DFT results

Within HSE06 hybrid DFT, a Si_Al center in AlZn2Ag4 [No. 65] (substitution level 1/4) (remark: doubtful) is found to have a ΔE_sub of 0.64 eV.
Within DFT (PBEsol), the (11-20) surface plane of CoIrLaO6 [No. 149] (10.1-Å-thick slab) is found to have a N(E) within ~0.2 eV of EF of 0.404 states/eV per atom, a spin polarisation in the vicinity of the Fermi level of -54.68 % and a maximum site-projected spin moment of 1.712 Bohr magnetons.
The (110) surface plane of CuPd2Ta [No. 123] (10.0-Å-thick slab) was studied in rMS-RPBEl (remark: doubtful: it includes the strain energy of another functional's geometry), where its E_surf equals 1.96 J m-2.
The (001) surface plane of Ta2Hf2C3 [No. 12] (5.3-Å-thick slab) was studied in rev-vdW-DF2, where its E_vac − EF equals 4.12 eV.
Within DFT (PBEsol), a Hf_i× center in RhIr5Hf6 [No. 2] (relative to the pure elements, supercell of 24 atoms) is found to have an E_form of 5.28 eV.
Within r2SCAN meta-GGA, a Sr_Ba center in V3BaO8 [No. 11] (substitution level 1/4) is found to have a unit-cell edge length a of 7.400 Å, a cell parameter along the b axis of 5.528 Å, a lattice parameter c of 8.181 Å, a ⟨dNN⟩ (dopant site, 12-fold coordination) of 2.961 Å and a relative change in volume per atom of -1.092 %.
The (11-20) surface plane of MnKSbI6 [No. 149] (15.1-Å-thick slab) was studied in DFT-LDA, where its conduction band minimum below the vacuum level equals 4.22 eV.
Y substituting for Sb in tetradymite-type Sb2SeTe2 [R-3m] (1 in 14) was studied in HSE06+D3, where its unit-cell edge length a equals 4.181 Å, its lattice parameter c equals 30.45 Å, its ⟨dNN⟩ (dopant site, 6-fold coordination) equals 2.961 Å and its relative change in volume per atom equals 0.888 %.
Sn3In3Au3Pd [No. 156] was studied in HISS, where its N(E) within ~0.2 eV of EF equals 0.286 states/eV per atom.
A Ti_Zr center in PdZrBa2O6 [No. 225] (substitution level 1/4) was studied in r2SCAN meta-GGA, where its unit-cell edge length a equals 8.148 Å, its ⟨dNN⟩ (dopant site, 6-fold coordination) equals 2.003 Å and its relative change in volume per atom equals -1.555 %.
Within HSE06 hybrid DFT, the (10-10) surface plane of VMoC2 [No. 164] (12.4-Å-thick slab) (remark: doubtful: it includes the strain energy of another functional's geometry) is found to have an E_surf of 2.07 J m-2.
NiCoLa2O5 [No. 2] was studied in N12, where its N(E) within ~0.4 eV of EF equals 0.402 states/eV per atom, its spin polarisation in the vicinity of the Fermi level equals -60.02 % and its maximum site-projected spin moment equals 1.239 Bohr magnetons.